{"formula": "Zn2SSe", "sg": "C222, No. 21", "case": "neutral V_Zn, +0.75% biaxial strain in the (110) plane (cubic {100}), 32-atom supercell, referenced to the pure elements", "xc": "PET-OMat-S (machine-learned potential)", "formation energy [eV]": 3.52}
{"formula": "3R-Nb2CS2", "xc": "PET-OMAD-S (machine-learned potential)", "remark": "doubtful: it includes the strain energy of another functional's geometry", "formation energy per atom [eV atom⁻¹]": -0.98}